First-principles data

Nb4C2SeSTe2 (space group Cm, No. 8) (under biaxial strain of +1.5% in the (100) plane) was studied in vdW-DF-cx, where its density of states within about 0.2 eV of the Fermi energy equals 0.193 states/eV per atom.